{"formula": "BiSbTe3", "sg": "P2/m, #10", "xc": "r2SCAN0", "remark": "doubtful: it includes the strain energy of another functional's geometry", "energy of mixing from Bi2Te3 and Sb2Te3 in the R-3m structure [meV/atom]": 3.293}